Task: estimate the PBE+D3(BJ) result for ZrSn3S8 (P2/m).
Answer: average electron effective mass 0.55 m_0

Task: estimate the DFT (r2SCAN) result for a neutral vacant Sn site in Sn1 Ti3 (Pm-3m, #221) (32-atom host supercell).
Answer: density of states within about 0.4 eV of the Fermi energy 1.296 states/eV per atom